Computed values

compound; space group; method; bulk modulus B_0 [GPa]
SnGe2N4; Pm; PET-MAD-S 1.6 (machine-learned potential); 125
CuGaI4; C2/m; PBE+D3(BJ); 22
Sc3Y2AlN6; C2; GGA-PBE; 161
LiAuSn2; P-3m1; DFT-LDA; 44
ZnIn2Te3Se; Cm; PET-OMat-S (machine-learned potential); 25
TiSiC2; P63mc; MACE-MPA-0 (machine-learned potential); 135
Mg4CuAu3Sn4; P-43m; PET-MAD-S 1.6 (machine-learned potential); 70
ordered CdS0.5Te0.5; Pmn21; r²SCAN; 49
Mn3CuAu2Sn2; Amm2; MACE-MPA-0 (machine-learned potential); 81
Ta3Nb2C5; C2/m; PET-OMat-S (machine-learned potential); 302
PdNi; P-6m2; GGA-PBE; 171
ordered Ta0.75Nb0.25; Fm-3m; GGA-PBEsol; 202
Y2ZnS4; Fd-3m; PET-OMat-S+D3(BJ) (machine-learned potential); 71
FeBiI; Pmn21; PET-OMat-S (machine-learned potential); 66
PtNiSi; P3m1; PET-OMat-S (machine-learned potential); 165
HgSnNP; P3m1; PET-MAD-S 1.6 (machine-learned potential); 71